First-principles data

Sr₆Sb₃P (P2₁/c) by r2SCAN+rVV10 → electron density of states mass 0.23 m_e, effective density of conduction states at 300 K 2.8e+18 per cm³, distance to the next conduction band 0.15 eV, hole mass 2.1 m_e, hole density of states mass 2.2 m_e, effective density of valence states at 300 K 8.2e+19 per cm³
Tl₂VI₄Br₂ (C2/m) by r2SCAN+U+rVV10 → mean Bader basin volume (Tl) 32.3 Å³, mean Bader basin volume (V) 10.4 Å³, mean Bader basin volume (I) 41.0 Å³, mean Bader basin volume (Br) 32.6 Å³
C₁₁H₁₅BF₂ (P1̄) by r2SCAN+rVV10 → field gradient Vzz (B) 3.34 ×10²¹ V/m², field gradient's asymmetry (B) 0.70, quadrupole coupling size (B) 3.28 MHz, highest NQR line (B) 1.77 MHz
La5Co2Ag (I4/mcm) by r²SCAN → states at the Fermi level per eV per atom of its element (La 5d) 0.68, states at the Fermi level per eV per atom of its element (La 4f) 0.075, states at the Fermi level per eV per atom of its element (Co 3d) 0.39, states at the Fermi level per eV per atom of its element (Ag 4d) 0.021
Tl₂ReCl₂F₄ (C2/m) by HSE06 → calculated band gap 3.34 eV
LiCrGe₂O₆ pyroxene by r2SCAN+U → electrons per atom (filled shells, Cr 3d) 4.0, band centre from the valence band top (filled shells, Cr 3d) -2.11 eV, electrons per atom (filled shells, Ge 4s) 0.5, band centre from the valence band top (filled shells, Ge 4s) -8.20 eV, electrons per atom (filled shells, Ge 4p) 1.0, band centre from the valence band top (filled shells, Ge 4p) -5.09 eV
Ra₅Po₄S (Immm) by r2SCAN+rVV10 → electrons per atom (filled shells, Po 6p) 5.4, band centre from the valence band top (filled shells, Po 6p) -0.92 eV, electrons per atom (filled shells, S 3p) 5.5, band centre from the valence band top (filled shells, S 3p) -1.35 eV
CsCoCl₃·2H₂O (Pcca) by r2SCAN+U → nearest neighbours (O–H) 0.98 Å, nearest neighbours (Co–O) 2.10 Å, nearest neighbours (H–Cl) 2.16 Å, nearest neighbours (Co–Cl) 2.46 Å, nearest neighbours (Cs–Cl) 3.47 Å
BaNiCr₂O₈ (R3̄) by r2SCAN+U → mean electron effective mass 8.80 m_e
V₆Ge₂B (P6̄2m) by r²SCAN → shear modulus 110 GPa, Young's modulus 272 GPa, Poisson ratio 0.24, density 6.68 g/cm³, hydrostatic bulk modulus 170 GPa, universal anisotropy index 0.03
La₃Ag₄Al₄ (Immm) by r²SCAN → states at the Fermi level 0.75 per eV per atom
strontium pyrophosphate (C2/m) by r²SCAN (remark: elastically unstable) → elastic constant (C44) 42.1 GPa, elastic constant (C55) 55.4 GPa, elastic constant (C66) 22.6 GPa, elastic constant (C15) -21.4 GPa, elastic constant (C25) 29.0 GPa, elastic constant (C35) 5.5 GPa
YRhGa₄Al (P4/mmm) by r²SCAN → mean interband ε2 from 800 to 2500 nm 29
Er₃Al₅O₁₂ garnet by HSE06 (remark: 4f levels left out) → calculated least direct gap 6.45 eV
ZnAl₂SiO₆ (C2/c) by r²SCAN → field gradient Vzz (Zn) -6.57 ×10²¹ V/m², field gradient's asymmetry (Zn) 0.25, quadrupole coupling size (Zn) 19.4 MHz, highest NQR line (Zn) 5.75 MHz, field gradient Vzz (Al) 2.54 ×10²¹ V/m², field gradient's asymmetry (Al) 0.41
molybdenum(II) chloride (Cmce) by r2SCAN+U+rVV10 → mean Bader charge (Mo) 1.13 e, mean Bader charge (Cl) -0.56 e